When TlLa₁₅O₂₄ (thallium lanthanum oxide) (R3̄) is calculated with derived from HSE06, and from the study of doping limits (r2SCAN, against HSE06's band edges), the width of the Fermi-level window between the doping limits is 1.08 eV. When Hf₄C₃ (hafnium carbide) (Pm3̄m) (face: (3 1 1)) is calculated with DFT (r2SCAN), the minimum surface energy among terminations of the (311) plane is 2.10 J m⁻².